[r2SCAN+rVV10] pristine Ta(110), surface Ta atom (bonded to 10 Ta, and to O of the adsorbate; 0.2 Å above the adsorbate-free surface's top heavy atom; one of 2 alike) beside intact adsorbed acetylacetone (enol), surface coverage 0.81 nm⁻²: smallest bonded Ta–Ta distance = 2.76 Å, Ta-Ta bond length (max) = 3.51 Å, r(Ta_surf–O_ads) = 2.18 Å